Q: What does band alignment (HSE06, as a correction to r2SCAN) give for the monoclinic O<sub>8</sub>SnTi<sub>3</sub>(001) surface (P2) (against: GaAs)?
A: The E<sub>CBM</sub> − E<sub>CBM</sub>(GaAs) at the HSE06 level is -0.28 eV, the hole barrier height Φ<sub>h</sub> from GaAs (HSE06) is 2.94 eV and the minimum band offset relative to GaAs (HSE06) is -0.28 eV.

Task: estimate the band alignment (HSE06, as a correction to r2SCAN) result for the (100) facet of tetragonal hafnium germanate (HfGeO<sub>4</sub>) (I4<sub>1</sub>/amd) (atoms: as cut, against: GaAs).
Answer: E<sub>CBM</sub> − E<sub>CBM</sub>(GaAs) at the HSE06 level 0.92 eV, hole barrier height Φ<sub>h</sub> from GaAs (HSE06) 4.02 eV and minimum band offset relative to GaAs (HSE06) 0.92 eV

Q: What does band alignment (HSE06, as a correction to r2SCAN) give for the orthorhombic BiGaO<sub>3</sub>(010) surface (Pcca)?
A: The E<sub>CBM</sub> − E<sub>CBM</sub>(GaAs) at the HSE06 level is 1.73 eV, the hole barrier height Φ<sub>h</sub> from GaAs (HSE06) is 0.00 eV and the HSE06 limiting barrier height from GaAs at the most stable surface is 0.00 eV.

Q: What does band alignment (HSE06, as a correction to r2SCAN) give for the (100) facet of tetragonal thorium germanate (ThGeO<sub>4</sub>) (I4<sub>1</sub>/amd)?
A: The E<sub>CBM</sub> − E<sub>CBM</sub>(GaAs) at the HSE06 level is 1.44 eV, the hole barrier height Φ<sub>h</sub> from GaAs (HSE06) is 3.05 eV and the HSE06 limiting barrier height from GaAs at the most stable surface is 1.44 eV.

Q: What does band alignment (HSE06, as a correction to r2SCAN+U) give for the spinel nickel germanate(100) surface (remark: about 0.9 eV more on a face of like energy)?
A: The E<sub>CBM</sub> − E<sub>CBM</sub>(GaAs) at the HSE06 level is -0.41 eV and the HSE06 limiting barrier height from GaAs at the most stable surface is -0.41 eV.

Q: What does band alignment (HSE06, as a correction to r2SCAN+rVV10) give for the CdSb-type zinc monoarsenide(001) surface (against: GaAs) (remark: about 0.4 eV more on a face of like energy)?
A: The E<sub>CBM</sub> − E<sub>CBM</sub>(GaAs) at the HSE06 level is -0.06 eV.

Task: estimate the band alignment (HSE06, as a correction to r2SCAN) result for the weberite-type O<sub>7</sub>TaY<sub>3</sub>(011) surface (C222<sub>1</sub>).
Answer: E<sub>CBM</sub> − E<sub>CBM</sub>(GaAs) at the HSE06 level 1.86 eV, hole barrier height Φ<sub>h</sub> from GaAs (HSE06) 2.01 eV and HSE06 limiting barrier height from GaAs at the most stable surface 1.86 eV